Simulation summary

r2SCAN meta-GGA run on Ni3Ga2As [Pnma], (101) surface, no spin finished: surface energy = 1.45 J/m2
r2SCAN+rVV10 run on KTlBr4 [Pnma, orthorhombic], (010) facet finished: surface energy = 0.19 J/m2
DFT (PBEsol) run on FeNi [Fd-3m], (331) surface finished: surface energy = 2.62 J/m2
r2SCAN meta-GGA run on AlPO4 [I-4, tetragonal], (110) facet finished: surface energy = 0.31 J/m2
r2SCAN meta-GGA run on SrPdSi [P213], (502) surface finished: surface energy = 1.09 J/m2
r2SCAN meta-GGA run on Nb3Mn3ZnSi2 [Pnma, orthorhombic], (101) facet finished: surface energy = 2.39 J/m2
DFT (PBEsol) run on ZrTiVMn3 [P6_3mc, hexagonal], (11-20) facet, spin polarization neglected finished: surface energy = 2.90 J/m2
r2SCAN meta-GGA run on VPd2 [Pnma, orthorhombic], (101) facet finished: surface energy = 1.84 J/m2
r2SCAN meta-GGA run on Ti4O4N [I4/m, tetragonal], (001) facet finished: surface energy = 1.22 J/m2
DFT (PBEsol) run on CrSi2 [I4/mmm, tetragonal], (101) facet, spin polarization neglected finished: surface energy = 2.57 J/m2
r2SCAN meta-GGA run on VN [P-62m, hexagonal], (20-21) facet finished: surface energy = 2.75 J/m2
r2SCAN meta-GGA run on CuZnGaS3 [C222, orthorhombic], (021) facet finished: surface energy = 0.59 J/m2
r2SCAN meta-GGA run on T′-phase La2CuO4, (105) facet (remark: may be polar) finished: surface energy = 0.97 J/m2
r2SCAN meta-GGA run on Ti2BC [Pmma, orthorhombic], (210) facet finished: surface energy = 2.24 J/m2
r2SCAN meta-GGA run on LaNdCo3 [Cmc2_1, orthorhombic], (010) facet finished: surface energy = 0.64 J/m2
r2SCAN meta-GGA run on NaBa2BrO6 [Fm-3m, cubic], (331) facet (remark: may be polar) finished: surface energy = 1.07 J/m2
r2SCAN meta-GGA run on Mn3IrSi [P2_13, cubic], (100) facet finished: surface energy = 1.79 J/m2
r2SCAN meta-GGA run on ScFe2Ir4Zn [P4/mmm, tetragonal], (101) facet finished: surface energy = 2.48 J/m2
r2SCAN meta-GGA run on V9GaSn2 [P-3c1], (0001) surface finished: surface energy = 2.15 J/m2
r2SCAN meta-GGA run on Zr3FeCo8Al4 [Pm-3m, cubic], (210) facet finished: surface energy = 2.47 J/m2
r2SCAN meta-GGA run on Mn2HgGa [P4/mmm], (001) surface finished: surface energy = 1.09 J/m2
r2SCAN meta-GGA run on Cr4TcMn5H10 [P4/mmm], (001) surface finished: surface energy = 1.89 J/m2
r2SCAN meta-GGA run on MnCoGa [P-3m1, trigonal], (0001) facet finished: surface energy = 1.52 J/m2
r2SCAN meta-GGA run on FeNi2Ge3 [Pnma], (101) surface finished: surface energy = 1.61 J/m2
r2SCAN+D4 run on As2Te3 [P6_3, hexagonal], (0001) facet finished: surface energy = 0.16 J/m2
r2SCAN meta-GGA run on Co3Pd3GeSi2 [P-62m, hexagonal], (11-21) facet finished: surface energy = 1.40 J/m2
r2SCAN meta-GGA run on InVMoF6 [Ima2], (130) surface finished: surface energy = 0.49 J/m2
r2SCAN+rVV10 run on NaCdInSb2 [P2/m, monoclinic], (101) facet finished: surface energy = 0.42 J/m2
r2SCAN meta-GGA run on CaPb(BO3)2 [R-3, rhombohedral], (10-17) facet finished: surface energy = 0.92 J/m2
r2SCAN meta-GGA run on Cu4VSe4 [P-43m, cubic], (211) facet finished: surface energy = 0.41 J/m2
r2SCAN meta-GGA run on ZnGa6PbAs8 [F-43m, cubic], (110) facet finished: surface energy = 0.66 J/m2
r2SCAN meta-GGA run on Sc3Ru4Zn5 [P-3m1, trigonal], (01-14) facet finished: surface energy = 1.54 J/m2